Calculated properties

* C4 Fe1 Ti3 (Cmmm, no. 65): r2SCAN mass density 5.32 g/cm3, ΔE vs. competing phases 227 meV per atom, atomization energy per atom 6.65 eV/atom, Fermi-level density of states 0.20 per eV per atom
* Co3 Si1 Ta2 (P63/mmc, no. 194): r2SCAN mass density 12.55 g/cm3, ΔE vs. competing phases 14 meV per atom, atomization energy per atom 6.19 eV/atom, Fermi-level density of states 0.91 per eV per atom